Computed values

- Cs2Zn3S4 (space group Ibam), metal: Zn, role: anode: r2SCAN zinc storage capacity with a lower cutoff voltage of 0.05 V 0 mAh/g